Formula  Space group  Functional  r2SCAN phonon-limited temperature coefficient of resistivity α at 300 K with any correction for spin-orbit coupling [% per K]
CaBi2  Cmcm  Ziman's formula (on r2SCAN's electron-phonon coupling, with PBEsol's spin-orbit correction)  0.338